First-principles data

## KRb3Sr4Bi2As2 (space group Imm2)
Hartree-Fock+SOC results
enthalpy of mixing ΔH_mix from the I4mm end members KRb₃Sr₄Bi₄ and KRb₃Sr₄As₄: 7.892 meV atom⁻¹